Simulation summary

formula; space group; case; method; remark; result; experiment
In6P2As3Sb; P-4m2; neutral Sb-on-As antisite (site 2 of 2), 24-atom cell; TPSSh; -; "calculated widest DOS gap near the Fermi level EF 0.361 eV; calculated ε(lowest unoccupied) − ε(highest occupied) 0.361 eV"; -
RbAuZnS2; C2/m; -; LDA; -; "calculated widest DOS gap near the Fermi level EF 1.590 eV; calculated ε(lowest unoccupied) − ε(highest occupied) 1.590 eV"; -
double perovskite Ba2YSbO6; Fm-3m; In substituting for Y, 1 in 4; HISS; -; "calculated widest DOS gap near the Fermi level EF 5.849 eV; calculated ε(lowest unoccupied) − ε(highest occupied) 5.849 eV"; -
HfGeN2O; Cm; antimony-on-nitrogen substitution (SbN) (next to 2 Ge and 1 Hf), 1 in 14; HISS; doubtful: the cell isn't fully relaxed; "calculated widest DOS gap near the Fermi level EF 3.186 eV; calculated ε(lowest unoccupied) − ε(highest occupied) 3.186 eV"; -
TiBr2 (titanium dibromide); -; two-dimensional structure; LDA; -; "calculated widest DOS gap near the Fermi level EF 0.274 eV; calculated ε(lowest unoccupied) − ε(highest occupied) 0.274 eV"; -
RbGaP; C2/m; neutral phosphorus self-interstitial (P_i), 36-atom cell; WC; -; "calculated widest DOS gap near the Fermi level EF 0.457 eV; calculated ε(lowest unoccupied) − ε(highest occupied) 0.000 eV"; -
3R graphite (carbon); -; substitutional selenium atom (SeC), 1 in 50; TASK; -; "calculated widest DOS gap near the Fermi level EF 0.497 eV; calculated ε(lowest unoccupied) − ε(highest occupied) 0.497 eV"; undoped C (diamond, Fd-3m): band gap 5.5 eV (298 K)
ThNAt; P4/nmm; carbon-on-nitrogen substitution (CN), 1 in 8; HSEsol; -; "calculated widest DOS gap near the Fermi level EF 2.705 eV; calculated ε(lowest unoccupied) − ε(highest occupied) 0.000 eV; M_tot per cell 1 μB; maximum site-projected spin moment 0.500 μB"; -